First-principles data

rhombohedral BaTiO3 (R3m), Ca on Ba's site by HSE06 hybrid DFT → nearest-neighbor Ca-O distance (charge state +2) 2.40 Å, displacement of Ca from the lattice site in charge state +2 0.33 Å, nearest-neighbor Ca-O distance (charge state 0) 2.44 Å, displacement of Ca from the lattice site in charge state 0 0.29 Å